1. K3Nb3O6(BO3)2 (space group P-62m): r²SCAN energy separation between the two highest valence bands 0.00 eV